Simulation summary

1. Al<sub>3</sub>W<sub>2</sub>MoO<sub>12</sub> (C2/m): r2SCAN (remark: doubtful: the cells may differ in a second way, such as a distortion that only some of them made, so their differences needn't come from the stated change) near-Fermi-level density of states (DOS, window half-width ≈ 0.4 eV) 0.175 states/eV per atom
2. CuAg<sub>5</sub>Mg<sub>2</sub> (Pbam), neutral Mg<sub>i</sub> center, 32 atoms per supercell: r2SCAN near-Fermi-level density of states (DOS, window half-width ≈ 0.4 eV) 0.261 states/eV per atom
3. Zr<sub>6</sub>Hf<sub>2</sub>CN<sub>7</sub> (P-1), Sc<sub>Zr</sub> center (site 3 of 3), substitution level 1/12: PBEsol near-Fermi-level density of states (DOS, window half-width ≈ 0.4 eV) 0.289 states/eV per atom
4. Al<sub>3</sub>Np (Pm-3m), Nb<sub>Np</sub> center, substitution level 1/8: HSE06 (remark: not the ground state) near-Fermi-level density of states (DOS, window half-width ≈ 0.4 eV) 0.550 states/eV per atom, spin polarization near E<sub>F</sub> 42.74 %, cell spin magnetic moment 27.54 Bohr magnetons, largest on-site spin moment 3.530 Bohr magnetons
5. α-molybdenum digermanide: TPSS near-Fermi-level density of states (DOS, window half-width ≈ 0.4 eV) 0.158 states/eV per atom
6. LaZnSi (P63/mmc): HSE06 near-Fermi-level density of states (DOS, window half-width ≈ 0.4 eV) 0.482 states/eV per atom
7. CrIr5 (Cmmm): PBEsol near-Fermi-level density of states (DOS, window half-width ≈ 0.4 eV) 0.864 states/eV per atom, spin polarization near E<sub>F</sub> 14.41 %, largest on-site spin moment 1.069 Bohr magnetons
8. ScFe3 (R-3m): PBEsol+SOC near-Fermi-level density of states (DOS, window half-width ≈ 0.4 eV) 0.978 states/eV per atom, largest on-site spin moment 2.117 Bohr magnetons, maximum magnitude of the site-projected orbital moment 0.043 Bohr magnetons
9. GaPd<sub>2</sub>MgSr (I-4m2), neutral V<sub>Pd</sub> center, 25 atoms per supercell: r2SCAN near-Fermi-level density of states (DOS, window half-width ≈ 0.4 eV) 0.453 states/eV per atom
10. Sb5Se5S2 (C2/m): HSEsol near-Fermi-level density of states (DOS, window half-width ≈ 0.4 eV) 0.267 states/eV per atom
11. FeCuCa<sub>2</sub>O<sub>3</sub>Se (P4/nmm): r2SCAN near-Fermi-level density of states (DOS, window half-width ≈ 0.4 eV) 0.145 states/eV per atom, spin polarization near E<sub>F</sub> -41.18 %, G<sub>VRH</sub> 52.05 GPa, Young's modulus (Voigt–Reuss–Hill average) 132.5 GPa, C<sub>11</sub> 178.9 GPa, C<sub>12</sub> 74.77 GPa
12. Al<sub>3</sub>Ru<sub>8</sub>Ti<sub>5</sub> (P2/m), neutral V<sub>Ru</sub> center (next to 6 Ru and 8 Ti), 32 atoms per supercell: rev-vdW-DF2 near-Fermi-level density of states (DOS, window half-width ≈ 0.4 eV) 0.510 states/eV per atom
13. In<sub>2</sub>ZnPdPt<sub>2</sub>Hf<sub>3</sub> (Cm), neutral Zn<sub>i</sub> center, 27 atoms per supercell: r2SCAN near-Fermi-level density of states (DOS, window half-width ≈ 0.4 eV) 0.342 states/eV per atom
14. Nb12Pd3In (Pmmm), neutral Pd vacancy (site 1 of 2), 32-atom cell: HSE06 near-Fermi-level density of states (DOS, window half-width ≈ 0.4 eV) 0.839 states/eV per atom
15. InZn<sub>3</sub>Au<sub>4</sub> (P4/mmm): MS-B86bl near-Fermi-level density of states (DOS, window half-width ≈ 0.4 eV) 0.238 states/eV per atom
16. SnZn<sub>4</sub>Au<sub>3</sub>Ba<sub>2</sub> (C222), neutral Sn<sub>Au</sub> center (4-fold site), 30 atoms per supercell: HSE06 near-Fermi-level density of states (DOS, window half-width ≈ 0.4 eV) 0.388 states/eV per atom